Calculated properties

| Formula | Space group | Method | Absorption cross section per unit volume of a small sphere in water from 400 to 700 nm [μm²/μm³] | Absorption cross section per unit volume of a small sphere in water from 700 to 1350 nm [μm²/μm³] |
|---|---|---|---|---|
| Rh5Ir2Pt5 | C2/m, no. 12 | r2SCAN meta-GGA | 7.5 | 1.5 |
| La2Pd4ZnSn3 | P-4m2, no. 115 | r2SCAN meta-GGA | 25 | 7.5 |
| La2NiCu3Si4 | P-4m2, no. 115 | r2SCAN meta-GGA | 16 | 7.8 |
| MgRhGa | I4mm | r2SCAN meta-GGA | 15 | 7.5 |
| Y2HfAg | P4/mmm, no. 123 | r2SCAN meta-GGA | 21 | 4.5 |
| La3NiIn11 | P4/mmm | r2SCAN meta-GGA | 15 | 3.7 |
| Y5BTe4 | I4 | r2SCAN+rVV10 | 12 | 11 |
| La2Pt3Ge | Fmmm, no. 69 | r2SCAN meta-GGA | 16 | 5.6 |